Computed values

Ti6Ni7Al16 in Fm-3m, neutral Al vacancy (12-fold site), 29-atom cell; r²SCAN; mean outward NN displacement Δr around the defect: -0.039 angstrom; maximum atomic displacement in the host lattice: 0.112 angstrom
cadmium tin diarsenide in P-4m2, neutral As on the Sn site, 32 atoms per supercell; r²SCAN; mean outward NN displacement Δr around the defect: -0.127 angstrom; maximum atomic displacement in the host lattice: 0.127 angstrom